With r²SCAN, we obtain for YCoBN (P4/nmm) a r2SCAN electron-phonon resistivity at 300 K in the lowest-resistivity direction of 16.11 uOhm cm, a resistivity anisotropy ρ_max/ρ_min (r2SCAN) of 1.29, an electrical resistivity due to phonon scattering at 77 K, calculated with Ziman's formula and the r2SCAN functional of 1.08 uOhm cm, a phonon-limited (1/ρ)(dρ/dT) at T = 300 K from r2SCAN of 0.457 % per K, a Drude transport lifetime τtr at T = 300 K of 46.0 fs and a r2SCAN plasma frequency of 2.47 eV.
With r²SCAN, we obtain for TiFe (#221) a r2SCAN electron-phonon resistivity at 300 K in the lowest-resistivity direction of 6.61 uOhm cm, a resistivity anisotropy ρ_max/ρ_min (r2SCAN) of 1, an electron-phonon resistivity at 77 K in the Ziman approximation of 0.54 uOhm cm, a phonon-limited (1/ρ)(dρ/dT) at T = 300 K from r2SCAN of 0.41 % per K, a r2SCAN Drude scattering time τ at 300 K of 53.7 fs and a r2SCAN plasma frequency of 3.71 eV.
Calculations on shandite-type Rh3Tl2S2 with r²SCAN yield a r2SCAN electron-phonon resistivity at 300 K in the lowest-resistivity direction of 75.66 uOhm cm.
With r²SCAN, we obtain for LiCaGa3 (#166) a r2SCAN electron-phonon resistivity at 300 K in the lowest-resistivity direction of 53.23 uOhm cm, a resistivity anisotropy ρ_max/ρ_min (r2SCAN) of 1.42, an electrical resistivity due to phonon scattering at 77 K, calculated with Ziman's formula and the r2SCAN functional of 9.42 uOhm cm, a phonon-limited (1/ρ)(dρ/dT) at T = 300 K from r2SCAN of 0.362 % per K, a r2SCAN Drude scattering time τ at 300 K of 21.5 fs and a r2SCAN plasma frequency of 1.96 eV.
With r²SCAN, we obtain for CaZn (Pm-3m) a r2SCAN electron-phonon resistivity at 300 K in the lowest-resistivity direction of 14.16 uOhm cm, a resistivity anisotropy ρ_max/ρ_min (r2SCAN) of 1, an electrical resistivity due to phonon scattering at 77 K, calculated with Ziman's formula and the r2SCAN functional of 2.90 uOhm cm, a phonon-limited (1/ρ)(dρ/dT) at T = 300 K from r2SCAN of 0.35 % per K, a Drude transport lifetime τtr at T = 300 K of 8.6 fs and a r2SCAN plasma frequency of 6.32 eV.
Calculations on Zr6NiTe2 (P-62m) with r²SCAN yield a r2SCAN electron-phonon resistivity at 300 K in the lowest-resistivity direction of 16.48 uOhm cm.
Calculations on IrZn (P-6m2) with r²SCAN yield a r2SCAN electron-phonon resistivity at 300 K in the lowest-resistivity direction of 4.52 uOhm cm, a resistivity anisotropy ρ_max/ρ_min (r2SCAN) of 3.53, an electron-phonon resistivity at 77 K in the Ziman approximation of 1.62 uOhm cm, a phonon-limited (1/ρ)(dρ/dT) at T = 300 K from r2SCAN of 0.35 % per K, a r2SCAN Drude scattering time τ at 300 K of 10.9 fs and a r2SCAN plasma frequency of 7.20 eV.
Calculations on Ta2WRe (#225) with r²SCAN yield a r2SCAN electron-phonon resistivity at 300 K in the lowest-resistivity direction of 4.55 uOhm cm, a resistivity anisotropy ρ_max/ρ_min (r2SCAN) of 1, an electrical resistivity due to phonon scattering at 77 K, calculated with Ziman's formula and the r2SCAN functional of 0.63 uOhm cm, a phonon-limited (1/ρ)(dρ/dT) at T = 300 K from r2SCAN of 0.366 % per K, a r2SCAN Drude scattering time τ at 300 K of 22.1 fs and a r2SCAN plasma frequency of 6.98 eV.
Calculations on LaZnGa3 (#119) with r²SCAN yield a r2SCAN electron-phonon resistivity at 300 K in the lowest-resistivity direction of 25.61 uOhm cm, a resistivity anisotropy ρ_max/ρ_min (r2SCAN) of 2.13, an electron-phonon resistivity at 77 K in the Ziman approximation of 6.45 uOhm cm, a phonon-limited (1/ρ)(dρ/dT) at T = 300 K from r2SCAN of 0.346 % per K, a r2SCAN Drude scattering time τ at 300 K of 11.0 fs and a r2SCAN plasma frequency of 3.78 eV.
With r²SCAN, we obtain for NbSiSb (#129) a r2SCAN electron-phonon resistivity at 300 K in the lowest-resistivity direction of 17.21 uOhm cm.
With r²SCAN, we obtain for AcB6 (Pm-3m) a r2SCAN electron-phonon resistivity at 300 K in the lowest-resistivity direction of 5.25 uOhm cm, a resistivity anisotropy ρ_max/ρ_min (r2SCAN) of 1, an electrical resistivity due to phonon scattering at 77 K, calculated with Ziman's formula and the r2SCAN functional of 0.60 uOhm cm, a phonon-limited (1/ρ)(dρ/dT) at T = 300 K from r2SCAN of 0.52 % per K, a r2SCAN Drude scattering time τ at 300 K of 27.5 fs and a r2SCAN plasma frequency of 5.82 eV.
Calculations on LiRh2Ge (Fm-3m) with r²SCAN yield a r2SCAN electron-phonon resistivity at 300 K in the lowest-resistivity direction of 3.53 uOhm cm, a resistivity anisotropy ρ_max/ρ_min (r2SCAN) of 1, an electrical resistivity due to phonon scattering at 77 K, calculated with Ziman's formula and the r2SCAN functional of 0.48 uOhm cm, a phonon-limited (1/ρ)(dρ/dT) at T = 300 K from r2SCAN of 0.38 % per K, a Drude transport lifetime τtr at T = 300 K of 34.8 fs and a r2SCAN plasma frequency of 6.32 eV.